Calculated properties

Within PET-MAD-S 1.6 (machine-learned potential), La2Pd2ZnSn (Pmc21) is found to have a V/N of 23.2 Å³ per atom. A neutral O interstitial in NaNiAsO4 (P-1) (42-atom cell) was studied in DFT-r2SCAN, where its net magnetic moment of the simulation cell (spin only) equals 12 Bohr magnetons and its highest spin moment of any atom equals 1.692 Bohr magnetons. Within DFT-PBEsol, a (100)-oriented surface of Al2 Mo1 O6 (P4₂/mnm) (film thickness 6.7 Å) is found to have a conduction band minimum below the vacuum level of 6.47 eV. Within AM05, a (101̄0)-oriented surface of Nb1 V5 (P3̄m1) (film thickness 14.8 Å) is found to have a D(E) averaged from about 0.2 eV below to about 0.2 eV above EF of 1.604 states/eV per atom. S substituting for Sb (site 3 of 3) in GaBPSb (Cm) (1 in 6) was studied in DFT-HSE06, where its D(E) averaged from about 0.4 eV below to about 0.4 eV above EF equals 0.119 states/eV per atom. The (110) surface of RbNa2Bi (Fm-3m) (11.3 Å film) was studied in DFT-HSE06, where its conduction band minimum below the vacuum level equals 2.46 eV. Within DFT-PBEsol, Hᵢ⁰ in seligmannite CuPbAsS₃ (24-atom host supercell) is found to have a net magnetic moment of the simulation cell (spin only) of 1 Bohr magnetons and a highest spin moment of any atom of 0.258 Bohr magnetons. Within DFT (LDA), Ga(Cu) in Cu1 Pt7 (Fm3̄m) (1 of 4 replaced) (remark: doubtful: it includes the strain energy of another functional's geometry) is found to have a substitution energy of -1.44 eV.